First-principles data

Within r2SCAN+rVV10, C8H10Mn3N8O10 (P21/c) is found to have an elastic stiffness C44 of 15.7 GPa, an elastic stiffness C55 of 26.7 GPa, an elastic stiffness C66 of 24.5 GPa, an elastic stiffness C15 of 23.9 GPa, an elastic stiffness C25 of 8.9 GPa and an elastic stiffness C35 of 21.5 GPa.
VTe3 (P21/c) was studied in r2SCAN+rVV10, where its elastic stiffness C44 equals 29.8 GPa, its elastic stiffness C55 equals 20.7 GPa, its elastic stiffness C66 equals 13.5 GPa, its elastic stiffness C15 equals -8.1 GPa, its elastic stiffness C25 equals -6.8 GPa and its elastic stiffness C35 equals -15.0 GPa.
orthorhombic iron tetraboride was studied in DFT-r2SCAN, where its elastic stiffness C11 equals 426 GPa, its elastic stiffness C12 equals 144 GPa, its elastic stiffness C13 equals 158 GPa, its elastic stiffness C22 equals 834 GPa, its elastic stiffness C23 equals 141 GPa and its elastic stiffness C33 equals 486 GPa.
Within DFT-r2SCAN, cubic TaMnNi4 (F-43m) is found to have an elastic stiffness C11 of 353 GPa, an elastic stiffness C12 of 149 GPa and an elastic stiffness C44 of 137 GPa.
Ti4MoBi (C2/m) was studied in DFT-r2SCAN, where its elastic stiffness C44 equals 90.1 GPa, its elastic stiffness C55 equals 60.9 GPa, its elastic stiffness C66 equals 80.5 GPa, its elastic stiffness C15 equals -7.5 GPa, its elastic stiffness C25 equals 2.6 GPa and its elastic stiffness C35 equals 19.6 GPa.
monoclinic KZnInCl4 (P2_1/m) was studied in r2SCAN+rVV10, where its elastic stiffness C44 equals 6.2 GPa, its elastic stiffness C55 equals 9.9 GPa, its elastic stiffness C66 equals 1.0 GPa, its elastic stiffness C15 equals -7.2 GPa, its elastic stiffness C25 equals 0.6 GPa and its elastic stiffness C35 equals 3.0 GPa.
Within r2SCAN+rVV10, triclinic Gd6CoCl10 (P-1) is found to have an elastic stiffness C24 of -4.4 GPa, an elastic stiffness C25 of -2.8 GPa, an elastic stiffness C26 of -9.9 GPa, an elastic stiffness C34 of -7.9 GPa, an elastic stiffness C35 of -9.7 GPa and an elastic stiffness C36 of 6.4 GPa.
Within DFT-r2SCAN, trigonal Ti8C3As2N3 (P-3m1) is found to have an elastic stiffness C11 of 378 GPa, an elastic stiffness C12 of 137 GPa, an elastic stiffness C13 of 148 GPa, an elastic stiffness C33 of 401 GPa, an elastic stiffness C44 of 175 GPa and an elastic stiffness C14 of -0.3 GPa.
Within DFT-r2SCAN, tetragonal MgCuGe (P4/nmm) is found to have an elastic stiffness C11 of 139 GPa, an elastic stiffness C12 of 39.2 GPa, an elastic stiffness C13 of 62.7 GPa, an elastic stiffness C33 of 144 GPa, an elastic stiffness C44 of 40.4 GPa and an elastic stiffness C66 of 36.9 GPa.
monoclinic Ca2Bi2O2S3 (C2/m) was studied in DFT-r2SCAN, where its elastic stiffness C44 equals 25.4 GPa, its elastic stiffness C55 equals 10.4 GPa, its elastic stiffness C66 equals 42.6 GPa, its elastic stiffness C15 equals 18.0 GPa, its elastic stiffness C25 equals 9.7 GPa and its elastic stiffness C35 equals 8.9 GPa.
Within DFT-r2SCAN, orthorhombic HfTi2As (Cmcm) is found to have an elastic stiffness C11 of 214 GPa, an elastic stiffness C12 of 76.5 GPa, an elastic stiffness C13 of 116 GPa, an elastic stiffness C22 of 284 GPa, an elastic stiffness C23 of 78.3 GPa and an elastic stiffness C33 of 216 GPa.
Ti4NbZn3 (Pmmm) was studied in DFT-r2SCAN, where its elastic stiffness C44 equals 93.6 GPa, its elastic stiffness C55 equals 54.4 GPa and its elastic stiffness C66 equals 85.6 GPa.
Within r2SCAN+rVV10, tetragonal Ca8Bi5P (I-4) is found to have an elastic stiffness C11 of 79.4 GPa, an elastic stiffness C12 of 18.0 GPa, an elastic stiffness C13 of 23.8 GPa, an elastic stiffness C33 of 68.6 GPa, an elastic stiffness C44 of 10.6 GPa and an elastic stiffness C66 of 18.7 GPa.
monoclinic tin hexaselenohypodiphosphate (P2_1/c) was studied in r2SCAN+rVV10, where its elastic stiffness C46 equals -1.3 GPa.
Ba4CeMn3O12 (R-3m) was studied in r2SCAN+U, where its elastic stiffness C11 equals 206 GPa, its elastic stiffness C12 equals 77.2 GPa, its elastic stiffness C13 equals 79.7 GPa, its elastic stiffness C33 equals 235 GPa, its elastic stiffness C44 equals 22.5 GPa and its elastic stiffness C14 equals 0.0 GPa.
Within DFT-r2SCAN, hexagonal LaYGa6 (P-6m2) is found to have an elastic stiffness C11 of 115 GPa, an elastic stiffness C12 of 45.9 GPa, an elastic stiffness C13 of 50.2 GPa, an elastic stiffness C33 of 136 GPa and an elastic stiffness C44 of 60.4 GPa.
Within r2SCAN+rVV10, monoclinic La6As2P3Se (C2/m) is found to have an elastic stiffness C11 of 169 GPa, an elastic stiffness C12 of 28.3 GPa, an elastic stiffness C13 of 32.6 GPa, an elastic stiffness C22 of 135 GPa, an elastic stiffness C23 of 66.7 GPa and an elastic stiffness C33 of 129 GPa.
Within DFT-r2SCAN, monoclinic Ni2Pd3Pt (C2/m) is found to have an elastic stiffness C44 of 94.3 GPa, an elastic stiffness C55 of 99.9 GPa, an elastic stiffness C66 of 91.5 GPa, an elastic stiffness C15 of -5.5 GPa, an elastic stiffness C25 of 6.0 GPa and an elastic stiffness C35 of -4.9 GPa.
Within r2SCAN+rVV10, rhombohedral RbSmS2 (R-3m) is found to have an elastic stiffness C11 of 91.7 GPa, an elastic stiffness C12 of 25.3 GPa, an elastic stiffness C13 of 27.3 GPa, an elastic stiffness C33 of 78.6 GPa, an elastic stiffness C44 of 28.9 GPa and an elastic stiffness C14 of 11.0 GPa.
SrMgCo2Ge2 (P-3m1) was studied in DFT-r2SCAN, where its elastic stiffness C11 equals 167 GPa, its elastic stiffness C12 equals 40.3 GPa, its elastic stiffness C13 equals 19.4 GPa, its elastic stiffness C33 equals 135 GPa, its elastic stiffness C44 equals 41.9 GPa and its elastic stiffness C14 equals 15.9 GPa.
Within DFT-r2SCAN, trigonal CaMgPd2Ga2 (P-3m1) is found to have an elastic stiffness C11 of 158 GPa, an elastic stiffness C12 of 71.2 GPa, an elastic stiffness C13 of 41.3 GPa, an elastic stiffness C33 of 82.9 GPa, an elastic stiffness C44 of 25.4 GPa and an elastic stiffness C14 of 11.4 GPa.
tetragonal Ta2WMo (P4/mmm) was studied in DFT-r2SCAN, where its elastic stiffness C11 equals 386 GPa, its elastic stiffness C12 equals 182 GPa, its elastic stiffness C13 equals 180 GPa, its elastic stiffness C33 equals 384 GPa, its elastic stiffness C44 equals 62.3 GPa and its elastic stiffness C66 equals 64.5 GPa.
monoclinic CaLa2CoO6 (P2_1/c) was studied in r2SCAN+U, where its elastic stiffness C46 equals 10.8 GPa.
GdGaGe2O7 (P21/c) was studied in DFT-r2SCAN, where its elastic stiffness C44 equals 65.8 GPa, its elastic stiffness C55 equals 60.3 GPa, its elastic stiffness C66 equals 59.1 GPa, its elastic stiffness C15 equals 16.1 GPa, its elastic stiffness C25 equals -0.8 GPa and its elastic stiffness C35 equals -33.7 GPa.
hexagonal CaAg3Al2 (P6/mmm) was studied in DFT-r2SCAN, where its elastic stiffness C11 equals 125 GPa, its elastic stiffness C12 equals 53.7 GPa, its elastic stiffness C13 equals 55.1 GPa, its elastic stiffness C33 equals 153 GPa and its elastic stiffness C44 equals 44.8 GPa.
Within DFT-r2SCAN, Y2Ni3RuAs4 (P-4m2) is found to have an elastic stiffness C11 of 191 GPa, an elastic stiffness C12 of 109 GPa, an elastic stiffness C13 of 114 GPa, an elastic stiffness C33 of 218 GPa, an elastic stiffness C44 of 65.3 GPa and an elastic stiffness C66 of 46.6 GPa.
Within DFT-r2SCAN, trigonal Zr3NbGa2C2 (P3m1) is found to have an elastic stiffness C11 of 275 GPa, an elastic stiffness C12 of 71.2 GPa, an elastic stiffness C13 of 95.2 GPa, an elastic stiffness C33 of 243 GPa, an elastic stiffness C44 of 104 GPa and an elastic stiffness C14 of -0.6 GPa.
Within DFT-r2SCAN, triclinic Ag4Al3 (P-1) is found to have an elastic stiffness C44 of 33.6 GPa, an elastic stiffness C55 of 42.6 GPa, an elastic stiffness C66 of 34.4 GPa, an elastic stiffness C14 of 3.2 GPa, an elastic stiffness C15 of 4.0 GPa and an elastic stiffness C16 of -12.4 GPa.
triclinic C20H24N2O14Rb2 (P-1) was studied in r2SCAN+rVV10, where its elastic stiffness C44 equals 6.4 GPa, its elastic stiffness C55 equals 10.8 GPa, its elastic stiffness C66 equals 4.1 GPa, its elastic stiffness C14 equals -0.2 GPa, its elastic stiffness C15 equals -5.6 GPa and its elastic stiffness C16 equals 4.8 GPa.
monoclinic iron(IV) fluoride (P2_1/c) was studied in r2SCAN+U+rVV10, where its elastic stiffness C46 equals -18.2 GPa.
Within DFT-r2SCAN, hilgardite-1A (Ca2B5O9Cl·H2O) (P1) is found to have an elastic stiffness C44 of 25.2 GPa, an elastic stiffness C55 of 59.5 GPa, an elastic stiffness C66 of 71.6 GPa, an elastic stiffness C14 of -0.2 GPa, an elastic stiffness C15 of 0.4 GPa and an elastic stiffness C16 of -13.8 GPa.
monoclinic AgCr(SO4)2 (C2/m) was studied in r2SCAN+U, where its elastic stiffness C46 equals -11.9 GPa.